Crystal  Space group  System  Theory  Result
CeCuCd  P-62m, no. 189  -  DFT (r2SCAN)  average net Bader charge per Ce atom 1.31 e; average net Bader charge per Cu atom -0.85 e; average net Bader charge per Cd atom -0.46 e
Sr2MgPd4Bi3  P-4m2, no. 115  -  r²SCAN+rVV10  reflectivity (450 nm) 32 %; reflectivity (550 nm) 52 %; reflectivity (633 nm) 56 %; reflectivity (650 nm) 57 %
Ca8La  I4/mmm, no. 139  -  DFT (r2SCAN)  V_zz(La) -1.88 ×10²¹ V/m²; asymmetry parameter of the electric field gradient at La 0.03; unsigned quadrupole coupling constant (QCC) of La 9.36 MHz; highest NQR transition frequency for La 2.01 MHz
Li6Zn3(BO3)4  P-1  -  DFT (r2SCAN)  C45 0.5 GPa; C46 -2.9 GPa; C56 -22.0 GPa
Zr2Ti2N3  C2/m  -  DFT (r2SCAN)  C11 354 GPa; C12 152 GPa; C13 164 GPa; C22 410 GPa; C23 91.4 GPa; C33 399 GPa
OsBr3Cl  Cc, no. 9  -  r²SCAN+rVV10  energy separation to the next valence band of the same spin 0.04 eV
Na2UO3(TeO3)  R3, no. 146  -  DFT (r2SCAN)  V/N 14.0 Å3/atom
RbZrVF7  Cmcm  -  r²SCAN+U  Curie–Weiss temperature -5.5 K
NaAgCl5  C2/c, no. 15  -  r²SCAN+rVV10  interband contribution to ε_2 at 3 eV 0.99; interband contribution to ε_2 at 5 eV 0.76
Mg2HgS3  Fdd2, no. 43  -  DFT (r2SCAN)  bulk modulus B_0 59 GPa
AuTaS2  P63/mmc, no. 194  -  DFT (r2SCAN)  interband threshold energy E_ib 0.73 eV; solar absorptivity of the opaque material 60 %; luminous transmittance of a 10 nm thick film 31 %; energy width ΔE of the hyperbolic window 0.00 eV; interband ε_2 averaged over 800–2500 nm 6.0
Ag2NiCr2Se6  C2/m, no. 12  -  DFT (r2SCAN)  C46 1.3 GPa
ScSeS  P21, no. 4  -  DFT (r2SCAN)  V_zz(Sc) 1.62 ×10²¹ V/m²; asymmetry parameter of the electric field gradient at Sc 0.66; unsigned quadrupole coupling constant (QCC) of Sc 8.62 MHz; highest NQR transition frequency for Sc 1.76 MHz; V_zz(Se) 46.1 ×10²¹ V/m²; asymmetry parameter of the electric field gradient at Se 0.14
AgZnIn2  R-3m  -  DFT (r2SCAN)  bare Drude plasma energy 8.09 eV; smallest principal Drude plasma energy ħω_p 6.56 eV; lowest plasmon frequency 10.57 eV; −Re(ε)/Im(ε) at a wavelength of 633 nm 1.2; solar absorptivity of the opaque material 17 %; luminous transmittance of a 10 nm thick film 16 %
Ba2Pt4SnSb3  P-4m2, no. 115  119Sn Mössbauer spectroscopy  DFT (r2SCAN)  isomer shift at Sn nuclei (CaSnO3 or SnO2 standard) 1.95 mm/s; ΔE_Q(Sn) 1.18 mm/s; V_zz(Sn) -14.2 ×10²¹ V/m²; asymmetry parameter of the electric field gradient at Sn 0.00
Mg3GaSn2  C2/c, no. 15  -  DFT (r2SCAN)  reflectivity (450 nm) 80 %; reflectivity (550 nm) 77 %; reflectivity (633 nm) 75 %; reflectivity (650 nm) 75 %
Li2V(CO3)(PO4)  P21  -  r²SCAN+U  hull distance 25 meV atom⁻¹; calculated density 2.79 g cm⁻³
YRhPdSi2  I-4m2, no. 119  -  DFT (r2SCAN)  C11 221 GPa; C12 85.0 GPa; C13 127 GPa; C33 253 GPa; C44 84.9 GPa; C66 65.9 GPa
TiGeTe4  Cmc21, no. 36  -  r²SCAN+rVV10  C44 20.0 GPa; C55 24.2 GPa; C66 13.8 GPa
Pd2Cu2Ag2Au  C2/m, no. 12  -  DFT (r2SCAN)  C46 3.6 GPa
C7H9ClN4O2  P-1, no. 2  -  r²SCAN+rVV10  C45 -0.5 GPa; C46 -1.7 GPa; C56 0.3 GPa
C11H12Cl2N6O  P-1, no. 2  -  r²SCAN+rVV10  nearest-neighbour bond length d(H–N) 1.01 Å; nearest-neighbour bond length d(C–H) 1.08 Å; nearest-neighbour bond length d(C–O) 1.25 Å; nearest-neighbour bond length d(C–N) 1.31 Å; closest C–C contact distance 1.39 Å; nearest-neighbour bond length d(C–Cl) 1.72 Å
Y2ScSb3  C2/m  121Sb Mössbauer spectrum  r²SCAN+rVV10  average Mössbauer isomer shift (IS) referenced to InSb 1.39 mm/s
Li2V3SbO8  R-3m, no. 166  -  hybrid DFT (HSE06)  calculated direct band gap 3.01 eV; calculated band gap with SOC 3.00 eV